DFT results

DFT-PBEsol run on double perovskite Sc2MnNiO6, (010) facet, t_film = 10.7 Å (remark: not the ground state) finished: conduction band minimum below the vacuum level = 4.92 eV
DFT-r2SCAN run on tetragonal NaAgIn2Te4 (I-42m, No. 121), (100) facet, t_film = 16.0 Å finished: conduction band minimum below the vacuum level = 4.38 eV
DFT-HSE06 run on Ca3W2N6, (101) slab, roughly 8 angstroms thick, using the ordered phase's crystallographic axes, outermost nitrogen atoms replaced by arsenic finished: conduction band minimum below the vacuum level = 4.10 eV
DFT-HSE06 run on tetragonal MgCu2SiS4 (I-42m, No. 121), (100) facet, t_film = 10.8 Å finished: conduction band minimum below the vacuum level = 4.21 eV
DFT (LDA) run on trigonal H2P2ZrO6 (P-3, No. 147), atomically thin sheet, 2 monolayers finished: conduction band minimum below the vacuum level = 2.43 eV
DFT-r2SCAN run on triclinic Mg2CuAs2O8 (P-1, No. 2), (001) facet, t_film = 12.4 Å finished: conduction band minimum below the vacuum level = 5.74 eV
TASK run on tetragonal silver aluminum oxide (I-42d, No. 122), (110) facet, t_film = 7.0 Å finished: conduction band minimum below the vacuum level = 3.09 eV
DFT-HSE06 run on monoclinic SnTe5 (P2/m, No. 10), (100) facet, t_film = 5.5 Å finished: conduction band minimum below the vacuum level = 5.43 eV
sX-LDA run on cubic Cs2AgIrCl6 (Fm-3m, No. 225), (110) facet, t_film = 14.2 Å finished: conduction band minimum below the vacuum level = 5.07 eV
DFT-r2SCAN run on orthorhombic YTaN2O (Pmc21, No. 26), (010) facet, t_film = 10.9 Å finished: conduction band minimum below the vacuum level = 2.77 eV
HLE17 run on monoclinic GaAlTe3 (Cc, No. 9), (010) facet, t_film = 18.9 Å finished: conduction band minimum below the vacuum level = 5.18 eV
HSE12 run on Rb2NiH4, (100) slab, roughly 9 angstroms thick, using the ordered phase's crystallographic axes, outermost hydrogen atoms replaced by fluorine finished: conduction band minimum below the vacuum level = 1.67 eV